{"compound": "YSc2Pd4Zn", "space_group": "R-3m", "method": "r2SCAN+SOC", "remark": "doubtful: it includes the strain energy of another functional's geometry", "formation energy [eV/atom]": -0.82}
{"compound": "Ru7Ir3", "space_group": "P-6m2", "method": "PET-MAD-S 1.6 (machine-learned potential)", "formation energy [eV/atom]": -0.01}